Computed values

Crystal; Symmetry; Method; ΔHf [eV atom⁻¹]
monoclinic LaScBr4Cl2; Pm; GGA-PBEsol; -2.0